Computed values

SrGeWO6 in P312, (11-22) surface, ending in half a plane of O over O, half a plane of O and SrGeW; DFT (r2SCAN); surface energy: 0.77 J/m²